First-principles data

Within transition-state theory on r2SCAN+rVV10, the reaction Hf(NMe2)4 → HfC8H24N4(H)* (in which the surface's O-H bond parts, with what it took from the surface in brackets; Hf(NMe2)4 = tetrakis(dimethylamido)hafnium) at a full inhibitor layer of FC6H4NH2 (bound by FC6H4NH2 + OH* → C6H5NF* + H2O; 3.3 per nm²), less one molecule per cell, on amorphous HfO2 with 6.7×10¹⁴ OH/cm² (cell footprint 1.19 nm², gas pressure set to 10 Pa) (remark: not checked against measurements; from a constrained structure, not a true saddle; one patch of a glass that a learned potential made; the product can fall back, so it assumes a further step that takes 1 s; with estimated vibrations) is found to have a log10 of the net rate per site in s⁻¹, ignoring competing reactions (150 °C) of -4.9, a log10 of the net rate per site in s⁻¹, ignoring competing reactions (250 °C) of -8.0 and a log10 of the net rate per site in s⁻¹, ignoring competing reactions (350 °C) of -10.0.